Calculated properties

| Formula | Space group | Functional | Computed direct band gap [eV] |
|---|---|---|---|
| NaLi5MgTe4 | Pmmn | HSE06 hybrid DFT | 3.37 |